When Ca on Ge(111) is calculated with r2SCAN, the interfacial energy is -2.27 J m⁻². We ran HSE06+SOC on the Al0.375Ga0.625P/Al0.5Ga0.5P heterojunction on a (110) Al0.5Ga0.5P substrate and found that its conduction band step from Al0.375Ga0.625P to Al0.5Ga0.5P is -0.079 eV, its valence band step from Al0.5Ga0.5P to Al0.375Ga0.625P is 0.076 eV, its computed band gap E_g of Al0.375Ga0.625P is 2.233 eV and its computed band gap E_g of Al0.5Ga0.5P is 2.229 eV. We ran r²SCAN+rVV10 on a hexagonal Dy (10-10)/monoclinic YNbO4 (010) stack (remark: this method failed a lab check: work of separation) and found that its ideal work of separation is 1.57 J m⁻². We ran r²SCAN with HSE06 band edges on 6H-SiC (0001) covered by Tb (remark: this method failed its lab check; 4f levels left out) and found that its Φ_Bn is 0.83 eV and its Φ_Bp is 2.08 eV. Experimentally, Tb on SiC (3C) has a Schottky barrier for electrons of 0.35 eV (n-type, as-deposited contact). We ran r²SCAN+rVV10 on P63/mmc VP(10-10) on Pn-3m Cu2O(110) and found that its minimum atom–atom distance between film and substrate is 1.66 Å and its interface dipole is 0.61 eV. We ran r²SCAN+rVV10 with dielectric-dependent hybrid r²SCAN band edges on the tetragonal AgInS2 (110)/tetragonal MgSiAs2 (110) heterojunction (remark: not checked against measurements) and found that its valence band step from MgSiAs2 to AgInS2 is -0.58 eV and its conduction band step from MgSiAs2 to AgInS2 is -0.80 eV. When β′-TaRu (101)/cubic CdSe (110) is calculated with r²SCAN+rVV10 with HSE06 band edges (remark: this method failed a lab check: a barrier's change between two metals on one substrate), the Φ_Bn is -0.40 eV and the Φ_Bp is 1.79 eV. When β-Ga2O3 (100) covered by NbC is calculated with r²SCAN with HSE06 band edges (remark: this method failed its lab check), the Φ_Bn is 0.07 eV and the Φ_Bp is 4.11 eV. When a rhombohedral TlSbTe2 (10-14)/tetragonal MgF2 (100) stack is calculated with r²SCAN+rVV10, the ideal work of separation is 0.35 J m⁻², the minimum atom–atom distance between film and substrate is 2.76 Å and the interface dipole is -0.55 eV. We ran r2SCAN on C in place of Si at the interface of NiSi(010) on Si(001) (1.69×10¹⁴ per cm²) (remark: another sort of site lies lower; an idealized interface; this method failed its lab check) and found that its electron SBH is 0.52 eV and its p-type Schottky barrier height is 0.26 eV. When the rock-salt MgO (100)/monoclinic CuNbO3 (110) heterojunction is calculated with r²SCAN+rVV10 with HSE06 band edges, the valence band step from CuNbO3 to MgO is -1.28 eV and the conduction band step from CuNbO3 to MgO is 3.17 eV. We ran HSE06 on Ru in place of Ni at the interface of NiGe(001) on Ge(001) (1.03×10¹⁴ per cm²) (remark: the contact is strongly strained; an idealized interface; the same calculation in r2SCAN failed its lab check) and found that its ΔE vs. main interface site (replacing Ni, NiGe atomic layer 5) is 0.00 eV and its ΔE (substituting for Ni in bulk NiGe, relative to the main interface site) is 0.36 eV.